DFT results

## (1 0 0)-oriented ZrTa2C surface (space group Cmmm), 7.2-Å-thick slab
r2SCAN+rVV10 results
remark: doubtful: it includes the strain energy of another functional's geometry
surface energy: 2.54 J/m2

## (0 0 1)-oriented Fe6AlSi5 surface (space group Immm), 11.7-Å-thick slab
r2SCAN meta-GGA results
remark: doubtful: it includes the strain energy of another functional's geometry
surface energy: 2.33 J/m2

## (11-20)-oriented BaCaCu2Si2 surface (space group P-3m1), 8.2-Å-thick slab
r2SCAN meta-GGA results
surface energy: 1.00 J/m2

## BaYAg2 (space group P4/mmm), (110) surface, 10.6 Å film
DFT-LDA results
remark: doubtful: it includes the strain energy of another functional's geometry
surface energy: 0.95 J/m2

## (1 0 0)-oriented CaHfV2O8 surface (space group I-4m2), 3.5-Å-thick slab
GGA-PBEsol results
surface energy: 0.66 J/m2

## (1 0 1)-oriented MgZr5Zn4 surface (space group P4/mmm), 9.7-Å-thick slab
GGA-PBEsol results
surface energy: 1.81 J/m2

## (0 1 0)-oriented Ba2BiSbO6 surface (space group C2/m), 9.0-Å-thick slab
BEEF-vdW results
remark: doubtful: it includes the strain energy of another functional's geometry
surface energy: 1.00 J/m2

## (1 0 0)-oriented RbLiCl2 surface (space group Cmcm), 8.2-Å-thick slab
DFT-LDA results
remark: doubtful: it includes the strain energy of another functional's geometry
surface energy: 0.37 J/m2

## SrTl3 (space group Pm-3m), (111) surface, 8.4 Å film
r2SCAN meta-GGA results
surface energy: 0.45 J/m2

## (1 0 0)-oriented BaRu2BP surface (space group I4mm), 4.0-Å-thick slab
r2SCAN meta-GGA results
surface energy: 1.67 J/m2

## (1 0 0)-oriented orthorhombic AIS surface, 7.0-Å-thick slab
r2SCAN meta-GGA results
surface energy: 0.41 J/m2

## (10-10)-oriented Co4ZnGa3 surface (space group R-3m), 5.8-Å-thick slab
PET-OMat-S (machine-learned potential) results
surface energy: 1.90 J/m2